Computed values

| compound | case | functional | remark | result |
|---|---|---|---|---|
| otherwise passivated Si(110):H surface | reaction SiH2Br2(g) → SiH2Br* + Br* (dissociative adsorption) at two bonded surface atoms (bare Si and bare Si), 1.25 nm² cell | transition-state theory on HSE06-D3(BJ)//r2SCAN+rVV10 with a ωB97M-V cluster correction | r2SCAN+rVV10 missed its lab check on barriers | log10(r/s⁻¹) per free site from the gas at 1 Torr and 400 °C 4.2; log10(r/s⁻¹) per free site from the gas at 1 Torr and 600 °C 3.4; log10(r/s⁻¹) per free site from the gas at 1 Torr and 800 °C 3.0; log10(r/s⁻¹) per free site from the gas at 1 Torr and 1000 °C 2.7; log_10 k(400 °C) for barrier crossing by the adsorbed reactant (k in s⁻¹) 11.8; log_10 k(600 °C) for barrier crossing by the adsorbed reactant (k in s⁻¹) 11.9 |
| α-cristobalite SiO2(101) with 4.9 single silanols per nm² | reaction O-WF5* + SiH4 → O-WHF4* + SiH3F (ligand swap with a co-reactant; following O-H* + WF6 → O-WF5* + HF; the grafted W is bonded to one O of the surface), 1.63 nm² cell | transition-state theory on r2SCAN+rVV10 | not checked against measurements | log10(rate/s⁻¹) per free site from the gas at 1 Torr, 100 °C -9.6; log10(rate/s⁻¹) per free site from the gas at 1 Torr, 200 °C -7.2; log10(rate/s⁻¹) per free site from the gas at 1 Torr, 300 °C -5.7; log10(rate/s⁻¹) per free site from the gas at 1 Torr, 400 °C -4.5; base-10 logarithm of the rate constant (s⁻¹) at 100 °C, with the adsorbed state as the initial state -3.6; base-10 logarithm of the rate constant (s⁻¹) at 200 °C, with the adsorbed state as the initial state -0.6 |